At the PBEsol+DMFT level, Rb2NbBr2I4 (space group I4/mmm) shows a max. long-lived d moment (PM state) of 0.979 μB and a highest instantaneous on-site magnetic moment of the d electrons of 1.723 μB.

At the r²SCAN level, Pt2Ni3TiAl6 (space group Amm2) (+1.5% uniaxial strain parallel to [100]) (remark: doubtful: the average over energy may be far from the value at the Fermi level itself, and can even change the other way) shows an electronic density of states near the Fermi level (within about 0.4 eV) of 0.434 states/eV per atom.

According to DD-r2SCANH, C6H3F5O3Se (space group P-1) (1.5 GPa) has a calculated bandgap of 6.4 eV.

According to r2SCAN-L, TiNbAl6 (space group Cmme) has an average volume per atom of 16 Å³ per atom.